Calculated properties

formula & theory & remark & result \\
\hline
film of BeSiN$_{2}$ (010) [Pna2$_{1}$] on Ag$_{2}$SiO$_{3}$ (010) [P2$_{1}$2$_{1}$2$_{1}$] & r2SCAN+rVV10 with HSE06 band edges & - & barrier height for holes going from BeSiN$_{2}$ to Ag$_{2}$SiO$_{3}$ -0.83 eV; barrier height for electrons going from Ag$_{2}$SiO$_{3}$ to BeSiN$_{2}$ 3.65 eV \\
I-42d CdGeAs2(110) on I-42d MgGeAs2(110) & HSE06 & not checked against measurements & barrier height for holes going from CdGeAs$_{2}$ to MgGeAs$_{2}$ 0.35 eV; barrier height for electrons going from MgGeAs$_{2}$ to CdGeAs$_{2}$ -0.72 eV \\
film of Sb$_{2}$AsS$_{2}$ (20-1) [C2/m] on InP (100) [F-43m] & r2SCAN+rVV10 with HSE06 band edges & - & barrier height for holes going from Sb$_{2}$AsS$_{2}$ to InP 0.30 eV; barrier height for electrons going from InP to Sb$_{2}$AsS$_{2}$ -0.47 eV \\
film of GeTe (100) [Fm-3m] on KHoS$_{2}$ (10-14) [R-3m] & r2SCAN+rVV10 with HSE06 band edges & 4f levels left out & barrier height for holes going from GeTe to KHoS$_{2}$ 2.24 eV; barrier height for electrons going from KHoS$_{2}$ to GeTe -0.66 eV \\